Simulation summary

fcc Cu Σ27 (115)[1-10] STGB with Zn, taking the place of copper atoms, 1.0 solute atoms per square nanometre by r2SCAN + Landauer transport (remark: this method missed its lab check on pure metals' clean boundaries; may depend on the cell's size; may not be converged; the boundary changed form in its last relaxation) → change in specific resistance relative to the clean grain boundary -0.001 fΩ m², Sharvin-corrected specific resistance 0.120 fΩ m², electron reflection coefficient R (mean) 12.0 %, ballistic Landauer conductance per unit area 0.9944 ×10¹⁵ S/m²
S impurity in a Σ5(001) twist boundary of FCC Ir, taking the place of iridium atoms, 2.71 solute atoms per square nanometre by r2SCAN + Landauer transport (remark: this method missed its lab check on pure metals' clean boundaries; the solute changed the boundary's structure; may not be converged) → change in specific resistance relative to the clean grain boundary 0.196 fΩ m², Sharvin-corrected specific resistance 0.800 fΩ m², electron reflection coefficient R (mean) 61.8 %, ballistic Landauer conductance per unit area 0.7730 ×10¹⁵ S/m²
Ti at the Σ3 (111) symmetric tilt boundary about [1-10] in bcc W, taking the place of tungsten atoms, 5.75 solute atoms per square nanometre by PBEsol + Landauer transport (remark: the same calculation in r2SCAN missed its lab check on pure metals' clean boundaries; the solute hardly binds there; the solute's site lies off the boundary plane; the functionals differ widely on the added resistance; may not be converged) → change in specific resistance relative to the clean grain boundary 0.14 fΩ m², Sharvin-corrected specific resistance 1.55 fΩ m², electron reflection coefficient R (mean) 59.1 %, ballistic Landauer conductance per unit area 0.3811 ×10¹⁵ S/m²